Computed values

L10 AuCu, +2% [110] uniaxial strain, lateral dimensions fixed by EAM (force field) → energy relative to the unstrained cell 3.055 meV/atom, uniaxial stress, positive in tension 3.365 GPa
CaF2 in Fm-3m, +3% biaxial strain in the (110) plane by PET-OMat-S (machine-learned potential) → energy relative to the unstrained cell 10.08 meV/atom, mean in-plane stress, positive in tension 3.662 GPa
Cs2SrCdCl6 in Fm-3m, cubic, -1.6% (110) biaxial strain by mBEEF → energy relative to the unstrained cell 3.085 meV/atom, mean in-plane stress, positive in tension -0.770 GPa
Rb3TlCl4 in I4/mmm, tetragonal, (100) biaxial strain, ε∥ = +3%, ε⊥ = 0 by r²SCAN+SOC → energy relative to the unstrained cell 8.405 meV/atom, mean in-plane stress, positive in tension 1.155 GPa
Ag8CuNi in Cmmm, orthorhombic, +1.5% (001) biaxial strain by PET-OMAD-S (machine-learned potential) → energy relative to the unstrained cell 2.178 meV/atom, mean in-plane stress, positive in tension 1.461 GPa
Cd4Zn2Se2Te3S in P1, +2% biaxial strain in the (100) plane, other dimensions held by Stillinger-Weber (force field) → energy relative to the unstrained cell 9.142 meV/atom, mean in-plane stress, positive in tension 2.490 GPa
Pb2CdSn2S5 in R-3m, +1.5% biaxial strain in the (0001) plane by PBEsol → energy relative to the unstrained cell 2.908 meV/atom, mean in-plane stress, positive in tension 1.300 GPa
rhombohedral Al4C3, -1% (10-10) biaxial strain by r2SCAN → energy relative to the unstrained cell 2.796 meV/atom, mean in-plane stress, positive in tension -3.956 GPa
BC8 Si, uniaxially strained by +2.4% along [111] by PET-MAD-S 1.6 (machine-learned potential) → energy relative to the unstrained cell 5.271 meV/atom, uniaxial stress, positive in tension 3.751 GPa
ZnO in F-43m, cubic, uniaxially strained by -0.8% along [110] by PBEsol → energy relative to the unstrained cell 0.381 meV/atom, uniaxial stress, positive in tension -0.879 GPa
TeSe2 in C2/m, monoclinic, -1.5% (100) biaxial strain by PBEsol+D3(BJ) → energy relative to the unstrained cell 3.530 meV/atom, mean in-plane stress, positive in tension -1.153 GPa
YLuV2Se8 in I-4, tetragonal, +0.75% (001) biaxial strain by TM → energy relative to the unstrained cell 0.915 meV/atom, mean in-plane stress, positive in tension 0.771 GPa
GeSi3 in R3m, rhombohedral, +0.8% (0001) biaxial strain by vdW-DF3-opt1 → energy relative to the unstrained cell 1.651 meV/atom, mean in-plane stress, positive in tension 1.581 GPa
K2Te in Fm-3m, +1.5% uniaxial strain along [001] by PET-MAD-S 1.6 (machine-learned potential) → energy relative to the unstrained cell 0.616 meV/atom, uniaxial stress, positive in tension 0.300 GPa
Hg3ZnSTe3 in R3m, rhombohedral, +1.2% (11-20) biaxial strain by PBEsol → energy relative to the unstrained cell 1.871 meV/atom, mean in-plane stress, positive in tension 0.823 GPa
wurtzite CdSe in P63mc, hexagonal, [1-100], [0001] shear strain component = +1.12% by bond-order (force field) → energy relative to the unstrained cell 0.142 meV/atom, shear stress 0.188 GPa